Formula  Symmetry  Case  Functional  Remark  Result
monoclinic hafnia  No. 14  In–N complex (In_Hf–N_O), charge +1, spin 1/2, on the O site with 3 Hf at a mean 2.08 Å, about C1 symmetry, nucleus: O with 3 Hf at 2.05 to 2.11 Å, 2.7 Å from the atom with the most spin  HSE06 hybrid DFT  -  isotropic ¹⁷O hyperfine coupling a -9.32 MHz; axial ¹⁷O hyperfine coupling b (A∥ = a + 2b) -4.93 MHz; quadrupole coupling eQVzz/h of ¹⁷O -0.97 MHz; field-gradient asymmetry η 0.61; net spin on the atom (in its Voronoi cell) 0.027 electrons; net s spin on the atom (in its PAW sphere) 0.001 electrons
monoclinic zirconium dioxide  -  Os at the Zr position (Os_Zr), charge -3, spin 1/2, about C1 symmetry, nucleus: O with 1 Os at 1.97 Å and 2 Zr at 2.00 to 2.12 Å, 1.97 Å from the atom with the most spin  r2SCAN on HSE06 geometries  this charge is never the stable one; in a test radical the isotropic part was over 25% off the all-electron value  isotropic ¹⁷O hyperfine coupling a -9.89 MHz; axial ¹⁷O hyperfine coupling b (A∥ = a + 2b) -10.4 MHz
alpha-aluminum oxide  No. 167  Y–vacancy complex (Y_Al–V_Al), charge 0, spin 1/2, about C1 symmetry, nucleus: O with 3 Al at 1.77 to 1.83 Å, 2.7 Å from the atom with the most spin  r2SCAN on HSE06 geometries  a lower, rearranged state exists; in a test radical the isotropic part was over 25% off the all-electron value  isotropic ¹⁷O hyperfine coupling a -4.79 MHz; axial ¹⁷O hyperfine coupling b (A∥ = a + 2b) -5.64 MHz